Formula & System & Method & Remark & Result \\
\hline
I adsorbed on clean Au(100), coverage 11.9 nm⁻² & 1.34 nm² cell & r2SCAN+rVV10 & a lower structure may exist; a rebuilt layer, which a real surface needn't reach; from a provisional projection & mean I-Au ICOHP for added iodine bonded to 2 Au -1.65 eV; mean iodine–gold bond order (ICOBI) for added iodine bound to 2 Au 0.32 \\
the reaction (CH3)2NNH2* → CH3N(CH2)NH2* + H* on Mo(110) precovered with 10.7 O per nm² & 1.12 nm² cell & harmonic transition-state theory on RPBE//rev-vdW-DF2 & the layer has a lower arrangement that the search missed; the barrier may be too high, as the path starts above the reactants' lowest state; the layer rearranges into a higher form than its reference, and a lower one may exist; any barrier to entering the layer is left out; may be too fast, as any rise to the separated fragments isn't counted & log10 of the probability of reaction per impinging gas molecule at 300 °C, provided the layer does not block it -17.5 \\